Q: What does rev-vdW-DF2 give for the band of the rock of CH3 bonded to N (mixed with the rock of CH3 bonded to C; the lower in wavenumber of 2 such; 4 modes per cell) at the reacting site after the step O-H* + Hf(NEtMe)4 → O-Hf(NEtMe)3* + HNEtMe on dimerized Si(100)-(2×1) slab with one Si–OH and one Si–H bond per dimer (all Si–OH on the same side of the row) (1.2 nm² cell) (remark: the product may have lower forms)?
A: The harmonic vibrational frequency (intensity-weighted average) is 1099 cm⁻¹.

Task: estimate the r2SCAN+rVV10 result for a gain peak (mostly the O-H stretch of OH bonded to Si) in the infrared difference spectrum (after less before, reacting groups only, field normal to the surface, 20 cm-1 line width) of the step O-HfCl3* + NH3 → O-HfCl2(NH2)* + HCl (earlier: HfCl4 binds at O-H and loses Cl as HCl) on hydroxylated (101) face of α-cristobalite SiO$_{2}$ with 4.9 OH nm⁻² present as single silanols (1.6 nm² cell) (remark: such values missed their lab check in r2SCAN+rVV10; the product may have lower forms).
Answer: harmonic vibrational frequency 3823 cm⁻¹